compound & system & method & remark & wave number (harmonic) [cm-1] \\
\hline
alpha-cristobalite SiO$_2$ (101) surface carrying 4.9 × 10¹⁴ single silanols/cm² & band of the antisymmetric Hf-Cl stretch of Cl bonded to Hf (one mode per cell) at the reacting site before the step O-HfCl3* + MeOH → O-HfCl2(OMe)* + HCl (earlier: HfCl4 binds at O-H and loses Cl as HCl), 1.6 nm² cell & rev-vdW-DF2 & such values missed their lab check in r2SCAN+rVV10; less sure, as it couples to atoms that were held & 347 \\